Calculated properties

Compound & Symmetry & Case & Theory & Remark & Result \\
\hline
tetragonal intermetallic Sc2HfGa & P4/mmm & - & HSEsol & - & elastic Debye temperature 346.7 K \\
orthorhombic BaSrCaFeO5 & Imm2 & - & PBEsol+SOC & doubtful: the k-mesh, or the interpolation on it, may be too coarse & largest spin moment on one atom 2.356 μB \\
hexagonal intermetallic ZrAuPb & P-6m2 & - & WC & - & calculated band gap 0.00 eV \\
tetragonal CuTi2P3 (copper titanium phosphide) & P-4m2 & - & hybrid DFT (HSE06) & - & calculated band gap 0.00 eV \\
tetragonal intermetallic Ti4WZn3 & P4/mmm & - & DFT-PBEsol & without LO-TO splitting & highest zone-center phonon 272 cm-1 \\
BeZnS2 & Pmn21 & - & DFT-PBEsol & - & lowest optical phonon at the zone centre (negative if imaginary) 86.12 cm⁻¹; mean electronic relative permittivity 5.766; long-wavelength refractive index (mean over directions) 2.401 \\
monoclinic CrCuSe4 (chromium copper selenide) & P2/m & - & DFT-PBEsol & - & density of states within about 0.4 eV of the Fermi level 0.380 states/eV per atom; shear modulus (Hill average) 27.51 GPa; Young's modulus (Hill average) 68.78 GPa; highest zone-centre vibration of the computed cell 277.2 cm⁻¹; largest spin moment on one atom 2.518 μB; Poisson's ratio (Hill average) 0.250 \\
Ruddlesden-Popper barium orthostannate & - & +1.5% shear, axes [001] and [100] & CHGNet 0.3.0 (machine-learned potential) & - & lowest optical phonon at the zone centre (negative if imaginary) 80.80 cm⁻¹ \\
monoclinic In2GaPSb2 & Cm & - & r2SCAN0+SOC & - & calculated band gap 1.44 eV \\
RhZn2In & I-4m2 & - & DFT-PBEsol & - & lowest optical phonon at the zone centre (negative if imaginary) 102.3 cm⁻¹; resistivity from phonons at 300 K (in the basal plane) 21.57 μΩ cm; resistivity from phonons at 300 K (along c) 29.63 μΩ cm; electron-phonon coupling constant λ 0.449; electrons' mean free path at 300 K 6.034 nm \\
monoclinic In6SbPTe4 & C2/m & - & hybrid DFT (HSE06) & - & volume 27.8 Å³/atom \\
trigonal Al3PAsSb & P3m1 & (11-20) biaxial strain, ε = +0.8% & DFT (r2SCAN) & - & strain normal to the (11-20) plane -0.450 % \\
rhombohedral In3AlPAs3 & R3m & - & HISS & - & calculated smallest direct gap 1.533 eV \\
rhombohedral ZnCd4S2Se3 & R3m & (0001) biaxial strain, ε = -1% & hybrid DFT (HSE06) & - & lattice constant a 4.155 Å; lattice constant c 52.32 Å; density 5.197 g/cm³; mean distance to the nearest neighbour 2.540 Å; shortest distance from Cd to its first shell of neighbours 2.533 Å; longest distance from Cd to its first shell of neighbours 2.647 Å \\
tetragonal intermetallic Zr2Ta2Au & I4/mmm & - & PET-OMAD-S (machine-learned potential) & - & formation energy -0.25 eV/atom \\
orthorhombic MoInO4 (molybdenum indium oxide) & Cmmm & - & DFT (r2SCAN) & doubtful & electron effective mass 1.40 m_e \\
LaNi3ZnAl & P2/m & - & DFT (r2SCAN) & - & electron-phonon coupling constant λ 0.377; electrons' mean free path at 300 K 5.253 nm \\
cubic Fe4SiGe3 & Im-3m & - & TPSS & - & volume 11.4 Å³/atom \\
cubic BAs & F-43m & +0.8% uniaxial strain along [110] & GFN1-xTB (tight binding) & - & lowest optical phonon at the zone centre (negative if imaginary) 693.7 cm⁻¹ \\
trigonal Sn2SiS2Se4 & P3m1 & at 3 GPa & MS2 & - & calculated band gap 0.53 eV \\
Ba3MgN2O & P4/mmm & - & hybrid DFT (HSE06) & - & formation energy -0.95 eV/atom \\
rhombohedral Ba2OsBiO6 (barium osmium bismuth oxide) & R-3 & at 6 GPa & hybrid DFT (HSE06) & not the ground state; without LO-TO splitting & highest zone-center phonon 791 cm-1 \\
tetragonal LaAuInGe2 (lanthanum gold indium germanide) & I-4m2 & - & r2SCAN+D3(BJ)-ATM & - & formation energy -0.51 eV/atom \\
monoclinic Ca3PF3 & P21/m & - & DFT-PBEsol & without LO-TO splitting & highest zone-center phonon 479 cm-1 \\
tetragonal SrAuGe3 (strontium gold germanide) & I4mm & - & HISS & - & bulk modulus 75 GPa \\
monoclinic In4Sb3P & Cm & -1% [001] uniaxial strain & DFT (r2SCAN) & - & lattice constant a 16.75 Å; lattice constant b 4.537 Å; lattice constant c 7.723 Å; density 5.453 g/cm³; mean distance to the nearest neighbour 2.701 Å; shortest distance from Sb to its first shell of neighbours 2.774 Å \\
MnSiO3 & Pmma & on the lattice of CuSiO3 & rVV10 & - & largest spin moment on one atom 4.162 μB \\
rhombohedral intermetallic Co2NiIn2 & R3m & - & DFT-PBEsol & - & volume 14.2 Å³/atom \\
Fe2CoGe & P4/mmm & - & r2SCAN+rVV10 & - & volume 12.1 Å³/atom \\
rhombohedral InGaAl2O6 (indium gallium aluminum oxide) & R-3 & +1% [0001] uniaxial strain & hybrid DFT (HSE06) & - & calculated smallest direct gap 5.165 eV \\
orthorhombic IrSi2 (iridium silicide) & Pnnm & - & DFT-PBEsol & - & density of states within about 0.4 eV of the Fermi level 0.339 states/eV per atom; shear modulus (Hill average) 85.86 GPa; Young's modulus (Hill average) 223.0 GPa; highest zone-centre vibration of the computed cell 468.0 cm⁻¹; Poisson's ratio (Hill average) 0.299; longitudinal speed of sound in a polycrystal 5.781 km/s \\
tetragonal intermetallic Ni2CuZn4 & I4/mmm & - & SevenNet-l3i5 (machine-learned potential) & - & formation energy -0.17 eV/atom \\